- Zr2Ti2CN3 [R3m], neutral N vacancy (site 2 of 3), 32-atom cell, chemical potentials of the pure elements: PBEsol formation enthalpy 3.14 eV